Crystal; Space group; Method; Result
orthorhombic InP4N7; Pmn2_1; r2SCAN; "Bader volume averaged over In sites 24.6 Å³; Bader volume averaged over P sites 3.4 Å³; Bader volume averaged over N sites 14.9 Å³"
monoclinic VGa4LiO8; C2/m; r2SCAN+U; calculated bandgap 1.62 eV
rhombohedral HfSc3Rb3S8; R-3m; r2SCAN+rVV10; "valence-band hole effective mass within the ab plane 0.49 m_0; hole effective mass along the c axis 15 m_0"
rhombohedral OsY6SrBr12; R-3; r2SCAN; "avg. spin mag. moment per Y (own + induced) 0.35 Bohr magnetons; avg. spin mag. moment per Os (own + induced) 0.11 Bohr magnetons"
orthorhombic GaCu5Ni6; Immm; r2SCAN; "principal EFG component Vzz at the Ga site -2.56 ×10²¹ V/m²; ηQ(Ga) 0.05; absolute value of the nuclear quadrupole coupling constant of gallium 10.6 MHz; highest-frequency Ga NQR line 5.29 MHz"
KNbOBr2Cl2; C2; r2SCAN+rVV10; "energy above hull (E_hull) 5 meV per atom; atomization energy per atom 4.21 eV/atom; crystal density 3.48 g/cm^3"
triclinic potassium dihydrogen phosphate; P-1; r2SCAN; "avg. Bader charge (K) 0.89 e; avg. Bader charge (H) 0.67 e; avg. Bader charge (P) 3.87 e; avg. Bader charge (O) -1.52 e"
ScMgPd; P-62m; r2SCAN; "11 component of the elastic stiffness tensor in Voigt notation 105 GPa; 12 component of the elastic stiffness tensor in Voigt notation 77.9 GPa; 13 component of the elastic stiffness tensor in Voigt notation 78.8 GPa; 33 component of the elastic stiffness tensor in Voigt notation 96.7 GPa; 44 component of the elastic stiffness tensor in Voigt notation 25.6 GPa"
trigonal Mn2TlK3Br8; P-3m1; HSE06; "calculated direct band gap 4.50 eV; calculated fundamental gap including spin–orbit effects 4.21 eV"
monoclinic AuCu2Y2; C2/m; r2SCAN; DOS(EF) 0.62 per eV per atom
tetragonal ZrMg7; I4/mmm; r2SCAN; "Bader volume averaged over Mg sites 17.1 Å³; Bader volume averaged over Zr sites 58.4 Å³"
cubic ScCu6O8; Fm-3m; HSE06; "largest magnitude of the magnetisation integrated over one Cu-centred atomic sphere 0.70 Bohr magnetons; largest magnitude of the magnetisation integrated over one O-centred atomic sphere 0.19 Bohr magnetons"
Ca2Rh3Ge; R-3m; r2SCAN; bulk elastic modulus 124 GPa
orthorhombic Ga2AgY6; Immm; r2SCAN; calculated bandgap 0.00 eV
orthorhombic CuCeSrTe3; Cmcm; r2SCAN+rVV10; unsigned on-site spin magnetic moment (Ce, w/ SOC) 1.04 Bohr magnetons
Rb2PaNpO6; P4/mmm; r2SCAN; me* in the ab plane 5.1 m_0
GaZr4S8; R-3m; r2SCAN+rVV10; "intraband plasma frequency 2.08 eV; root-mean-square Fermi velocity 3.52 ×10⁵ m/s; ρλ 42.1 ×10⁻¹⁶ Ω m²; ωp,min 0.96 eV; maximum plasma frequency 2.46 eV; product of bulk resistivity and mean free path (ρ0λ) along the optimal axis 30.8 ×10⁻¹⁶ Ω m²"
monoclinic Ni2Y2La; C2/c; r2SCAN; "interband contribution to ε2 at 3 eV 13; interband contribution to ε2 at 5 eV 6.1"
triclinic V2ZrMnO6; P1; r2SCAN+U; "nearest-neighbour V–O distance 1.95 Å; nearest-neighbour Zr–O distance 2.03 Å; nearest-neighbour Mn–O distance 2.10 Å"
trigonal K2ZrP2O8; P-3; r2SCAN; "Bader volume averaged over K sites 20.4 Å³; Bader volume averaged over Zr sites 10.0 Å³; Bader volume averaged over P sites 2.8 Å³; Bader volume averaged over O sites 17.1 Å³"
Sr2ZnGe2O7; P-421m; r2SCAN; "avg. Bader charge (Sr) 1.67 e; avg. Bader charge (Zn) 1.33 e; avg. Bader charge (Ge) 2.39 e; avg. Bader charge (O) -1.35 e"
triclinic Np4AgO12; P-1; HSE06; calculated bandgap 2.48 eV
Ca3MgAg8; R3m; r2SCAN; "interband contribution to ε2 at 3 eV 3.8; interband contribution to ε2 at 5 eV 3.6"
rhombohedral Be2BO3I; R-3c; HSE06; "calculated direct band gap 4.96 eV; calculated fundamental gap including spin–orbit effects 4.60 eV; calculated smallest same-k valence-to-conduction gap with SOC 4.60 eV"
monoclinic (H3O)Sc(H5O2)F5·2H2O; Pc; r2SCAN+rVV10 shifted to the HSE06 gap; "energy at which direct absorption first reaches 1 per micrometre 8.75 eV; calculated energy difference ΔE (absorption onset minus band gap) 0.46 eV; energy at which direct absorption first reaches 10 per micrometre 9.43 eV; linear absorption coefficient (direct transitions, 589 nm) 0.00 per μm; maximum theoretical PV efficiency for a 0.5-micrometer-thick absorber (direct absorption only) 0.0 %"
tetragonal In2PtPdSr; P4/nmm; r2SCAN; crystal density 8.78 g/cm^3
trigonal Ti4Mg2CN; P-3m1; r2SCAN; "interband contribution to ε2 at 3 eV 11; interband contribution to ε2 at 5 eV 8.5"
tetragonal AuFeMn2N; P4/mmm; r2SCAN; "real dielectric function ε1(633 nm) 5.7; imaginary part of the dielectric function at 633 nm 18"
KCe2Se4; Imma; r2SCAN+rVV10; "Bader volume averaged over K sites 20.7 Å³; Bader volume averaged over Ce sites 20.7 Å³; Bader volume averaged over Se sites 40.7 Å³"
orthorhombic thallium chloride; Cmcm; r2SCAN+rVV10; "principal EFG component Vzz at the Tl site 4.79 ×10²¹ V/m²; ηQ(Tl) 0.66; principal EFG component Vzz at the Cl site -0.87 ×10²¹ V/m²; ηQ(Cl) 0.39; absolute value of the nuclear quadrupole coupling constant of chlorine 1.72 MHz; highest-frequency Cl NQR line 0.884 MHz"
orthorhombic Co5Ti3; Cmmm; r2SCAN; heat of formation -0.28 eV/atom
orthorhombic Sn4Pd2Rh2La3; Immm; r2SCAN; "optical absorption per unit volume of a small spherical particle in water between 400 and 700 nm 18 μm²/μm³; optical absorption per unit volume of a small spherical particle in water between 700 and 1350 nm 7.0 μm²/μm³"